First-principles data

We ran r2SCAN+rVV10 on the reaction Sn* + 4 F* + 4 H2O(g) → Sn vacancy + Sn(OH)4(g) + 4 HF(g) at a top Sn atom (originally bonded to 6 F) on SnF4 (001) surface (1.65 nm² cell) (remark: this method missed its lab check on which materials etch) and found that its overall reaction energy per atom removed is 5.71 eV.
When the reaction Ga* + 3 F* + 3 HCOOH(g) → Ga vacancy + Ga(HCOO)3(g) + 3 HF(g) at a top Ga atom (originally bonded to 6 F) on GaF3(01-12) (6-fold coordinated site) (2.01 nm² cell) is calculated with r2SCAN+rVV10 (remark: this method missed its lab check on which materials etch), the overall reaction energy per atom removed is 3.94 eV.
When the reaction Al* + 3 F* + 2 CH3CN(g) → Al vacancy + AlF3(CH3CN)2(g) at a top Al atom (originally bonded to 6 F) on (01-12) surface of α-AlF3 at its hexacoordinate site (1.92 nm² cell) is calculated with RPBE//r2SCAN+rVV10 (remark: not checked against measurements), the overall reaction energy per atom removed is 2.00 eV.
When the reaction Cu* + HCl(g) + TMEDA(g) → Cu vacancy holding 1 H + CuCl(TMEDA)(g) (TMEDA = tetramethylethylenediamine) at a top Cu atom (originally bonded to 1 O) on Cu2O (111) surface, no adsorbates (1.24 nm² cell) is calculated with RPBE//r2SCAN+rVV10 (remark: not checked against measurements; its electronic state is in doubt), the overall reaction energy per atom removed is -0.79 eV.
We ran HSE06-D3(BJ)//r2SCAN+rVV10 on the reaction Sn* + 4 F* + 3 NH3(g) → Sn vacancy + SnF(NH2)3(g) + 3 HF(g) at a top Sn atom (originally bonded to 5 O and 1 F) on fluorine-terminated rutile SnO2(110) at 9.3 F nm⁻² (1.29 nm² cell) (remark: r2SCAN+rVV10 missed its lab check on which materials etch; sensitive to the slab's thickness) and found that its overall reaction energy per atom removed is 6.92 eV.
When the reaction Zn* + 2 Cl* + HI(g) → Zn vacancy + ZnClI(g) + HCl(g) at a top Zn atom (originally bonded to 4 Cl) on δ-ZnCl2(100) surface (1.82 nm² cell) is calculated with r2SCAN+rVV10 (remark: this method missed its lab check on which materials etch), the overall reaction energy per atom removed is 2.32 eV.
When the reaction Zr* + 4 F* + 2 Ga(NMe2)3(g) → Zr vacancy + ZrF2(NMe2)2(g) + 2 GaF(NMe2)2(g) at a top Zr atom (originally bonded to 6 F) on β-ZrF4 (-111) surface (1.80 nm² cell) is calculated with ωB97M-V//r2SCAN+rVV10 (remark: r2SCAN+rVV10 missed its lab check on which materials etch), the overall reaction energy per atom removed is 3.69 eV.
We ran RPBE//r2SCAN+rVV10 on the reaction Zr* + 4 F* + SiBr4(g) → ZrF3Br(g) + SiFBr3(g) at the added Zr atom (originally bonded to 6 F) on β-ZrF4(100) with one added ZrF4 unit (1.54 nm² cell) (remark: r2SCAN+rVV10 missed its lab check on which materials etch) and found that its overall reaction energy per atom removed is -0.43 eV.
When the reaction Fe* + 3 F* + 3 Al(CH3)3(g) → Fe vacancy + Fe(CH3)3(g) + 3 AlF(CH3)2(g) at a top Fe atom (originally bonded to 5 F) on 5-fold site on the FeF3(01-12) surface (1.33 nm² cell) is calculated with r2SCAN+rVV10 (remark: this method missed its lab check on which materials etch), the overall reaction energy per atom removed is 2.97 eV.
When the reaction Pb* + 2 F* + 2 HCl(g) → Pb vacancy + PbCl2(g) + 2 HF(g) at a top Pb atom (originally bonded to 7 F) on β-PbF2(111) (1.35 nm² cell) is calculated with rev-vdW-DF2//r2SCAN+rVV10 (remark: r2SCAN+rVV10 missed its lab check on which materials etch; may include a rearrangement of the surface; the vacancy's form may be peculiar to r2SCAN+rVV10), the overall reaction energy per atom removed is 2.54 eV.